Calculated properties

crystal, space group, case, functional, remark, result
an extra Rh atom in amorphous MgAl2O4, -, "charge 0, mean over cells' lowest sites", HSE06 on r2SCAN geometries, not checked against measurements; a learned potential made the glass, solution energy relative to a free Rh atom -1.38 eV
gaseous ZnCl2(NH3), -, name: amminedichlorozinc, binary-encounter-Bethe (BEB) theory on G0W0 levels//ωB97X-D3(BJ), not checked against measurements, electron-impact TICS at 12 eV 0.441 Å²; electron-impact TICS at 15 eV 2.20 Å²; electron-impact TICS at 20 eV 4.88 Å²; electron-impact TICS at 30 eV 8.76 Å²; electron-impact TICS at 50 eV 12.0 Å²; electron-impact TICS at 70 eV 12.8 Å²
Ta₂AlC, P6₃/mmc, "vacancy-mediated migration of vanadium, substitutional on the Al site, paired with V_Al", r2SCAN, this method missed its lab check, activation energy for diffusion with a frozen-in vacancy concentration 1.23 eV
bare W(110), -, "Ru atom (bonded to 8 C, and to W of the surface) of intact adsorbed RuCpEt(CO)2, coverage 0.88 per nm²", r2SCAN ΔSCF on r2SCAN+rVV10 geometries, not checked against measurements; less sure for a transition metal in a compound, "core-level Ru 3d5/2 binding-energy shift (relative to Ru bonded to 8 C in gaseous RuCpEt(CO)2, after adding the adsorbate-free surface's work function) -1.76 eV; initial-state part of the Ru 3d5/2 shift (relative to Ru bonded to 8 C in gaseous RuCpEt(CO)2, after adding the adsorbate-free surface's work function) 1.06 eV; final-state (screening) part of the Ru 3d5/2 shift (relative to Ru bonded to 8 C in gaseous RuCpEt(CO)2, after adding the adsorbate-free surface's work function) -2.82 eV"
"Bi-substituted SrHfO₃ perovskite (2 Bi replacing Sr, 1 Sr vacancy, 8-f.u. cell)", -, "unstressed, most stable arrangement identified, Pm space group, pseudo-cubic notation with a ≤ b ≤ c", LDA, not checked against measurements, unit cell parameter a 4.023 Å; length of lattice vector b 4.026 Å; lattice constant c 4.046 Å; V_cell/Z 65.52 Å^3; average cation–anion–cation bond angle between linked octahedra 154.3 deg; largest departure of a unit-cell angle from 90° 0.3 deg
NbB₂, P6/mmm, "Clᵢ, another low-energy configuration, Cl with 2 neighboring B, 1.11 Å from the closest B site of the perfect crystal", r2SCAN, "the real crystal is probably full of vacancies, unlike this ideal one", smallest ħω of the three localized Cl modes in a rigid host lattice 54 meV; second-lowest of the three local vibrational mode energies of Cl (host atoms fixed) 58 meV; highest Cl vibrational frequency ħω in the rigid-lattice approximation 69 meV
amorphous indium gallium zinc oxide with an atomic ratio of In:Ga:Zn = 3:1:1, -, "O atom (bonded to 1 In, 1 Ga and 2 Zn; 3.42 Å from the defect) at an O vacancy (charge 0; the missing O was bonded to 2 In and 2 Zn; nearest metals In at 1.6 Å, In at 1.8 Å, Zn at 2.3 Å, Zn at 2.5 Å and Zn at 3.2 Å)", HSE06 on r2SCAN geometries, such values missed their lab check; a learned potential made the glass; includes a lasting rearrangement of the glass, NQCC C_Q for ¹⁷O -2.75 MHz
"F/Si₀.₅Ge₀.₅(100)-p(2×2) (buckled dimers) at 6.5 F nm⁻², from the clean surface", -, simulation cell with a 1.23 nm² cross-section parallel to the surface, rev-vdW-DF2//r2SCAN+rVV10, "a rebuilt layer, which a real surface needn't reach; one random arrangement of the alloy; r2SCAN+rVV10 missed its lab check on level shifts", "change in the vacuum level from the unmodified surface, with potentials aligned deep in the slab 0.96 eV"